RbGaS2 in C2/c
functional: PBE
volume: 31 Å³ per atom

SrCuN in No. 139
functional: HSE06
theoretical least direct gap: 1.08 eV
density: 4.94 g/cm³
energy above competing phases: 8 meV/atom

LaMn3Cr4O12 in No. 15
functional: r2SCAN+U
formation energy: -2.3 eV per atom

potassium ferrite in No. 46
functional: r2SCAN
density: 3.33 g/cm³
cohesive energy: 4.58 eV/atom